DFT results

| formula | space group | system | method | γ_avg [J/m²] | isotropic part of the mean tensile surface stress [N/m] |
|---|---|---|---|---|---|
| Fe2RhPt(100) slab | #123 | outermost layer FeRh, subsurface FePt and, on the other side, outermost layer FePt, subsurface FeRh | r²SCAN | 2.54 | 2.8 |